First-principles data

Pd-on-Pd(100) growth (strain +2%, substrate temperature 400 K, deposition rate 0.001 ML/s)
functional: VASP (PBE)
adatom diffusion barrier on a flat terrace: 0.761 eV
log10 of the island density in cm⁻²: 12.21
uncovered seed fraction at 1 ML: 27.1 %
proportion of atoms substituted into the seed layer by exchange: 0.0 %